First-principles data

Compound & System & Theory & Remark & ¹⁷O quadrupole coupling C_Q (eQV_zz/h) [MHz] \\
\hline
amorphous InGaZnO$_{4}$ with a low mass density of 5.24 g cm⁻³ & O atom (bonded to 2 In and 1 Ga; 2.98 Å from the defect) at an O vacancy holding one H (charge +1; as H on metal; the missing O was bonded to 2 In and 2 Zn; nearest metals In at 2.2 Å, Zn at 2.3 Å, Zn at 3.2 Å, In at 3.3 Å and Ga at 3.5 Å) & HSE06 on r2SCAN geometries & such values missed their lab check; a learned potential made the glass; includes a lasting rearrangement of the glass & 5.71 \\
amorphous 3:1:2 indium-gallium-zinc oxide & O atom (bonded to 2 In and 1 Zn; to 2 In and 2 Zn without the defect; 2.79 Å from the defect) at an O vacancy holding one H (charge -1; as H on metal; the missing O was bonded to 2 In and 2 Zn; nearest metals In at 1.3 Å, In at 1.7 Å, In at 2.8 Å, Zn at 3.8 Å and Ga at 3.8 Å) & HSE06 on r2SCAN geometries & such values missed their lab check; a learned potential made the glass; metals trap two of the electrons, and in HSE06 such forms are almost never as stable as charge +1 & 5.50 \\